Calculated properties

ordered Mg0.5Cd0.5S0.5Se0.5 (Pmm2, #25) | DFT-PBEsol | lattice constant a 4.163 Å | lattice constant b 4.170 Å | lattice constant c 5.826 Å
Nb (Im-3m, #229) | DFT-PBEsol | density of states within about 0.4 eV of the Fermi level 1.403 states/eV per atom
AlAs, thin (001)-oriented layer, about 8 Å thick, with In for the outermost Al | DFT-PBEsol | mean distance to the nearest neighbour 2.628 Å | height between the outermost atoms 5.531 Å | distance from a replaced site to the nearest atom of the rest of the film 2.628 Å
AgSnSe2 (R-3m, #166), Sb_Sn defect, 1 in 7 | DFT-PBE | substitution energy 0.40 eV
(0001)-oriented SrCd2As2 surface (P-3m1, #164), 7.3 Å film | HSEsol | calculated smallest direct gap 1.029 eV
(100)-oriented CsPbBr3 surface (I4/mcm, #140), 12.5 Å film | DFT (LDA) | calculated smallest direct gap 2.202 eV
(111)-oriented L12 Pt3Zn surface, 8.9 Å film | DFT-PBE (remark: doubtful: it includes the strain energy of another functional's geometry) | surface energy 1.33 J/m2
(11-20)-oriented MgBeO2 surface (P3m1, #156), 10.5 Å film | HSE06@PBE | electron affinity 1.56 eV
SnPt3S2Se6 (P3m1, #156), As_Se defect (site 6 of 6), 1 in 24 | PBE+D3(BJ) | substitution energy 0.32 eV
1T-PtSe2 (P-3m1, #164), ultrathin sheet, 1 layer | DFT-PBE (remark: doubtful: it includes the strain energy of another functional's geometry) | formation energy -0.38 eV/atom
ordered Cd0.5Hg0.5S0.5Se0.5 (P3m1, #156) | PET-MAD-S 1.6 (machine-learned potential) | formation energy -0.52 eV/atom
Cd2Hg3ZnTe6 (P3m1), neutral Cd-on-Hg antisite (site 2 of 3), 36-atom cell | HSEsol | calculated gap between filled and empty levels 0.455 eV
(100)-oriented TiPtSi2 surface (Pmn21, #31), 8.0 Å film | DFT-PBEsol | surface energy 1.30 J/m2
Sc4Zr2TiO12 (R-3, #148) | DFT (LDA) (remark: doubtful) | electron effective mass 2.18 m_e
(100)-oriented ordered Ge0.5Si0.5O2 surface (Cmmm, #65), 9.1 Å film | PBE+D3(BJ) | electron affinity 5.30 eV
ordered In0.5Ga0.25Al0.25Sb (R3m, #160), V_Al⁰ defect, 32-atom cell | DFT-PBEsol | calculated gap between filled and empty levels 0.000 eV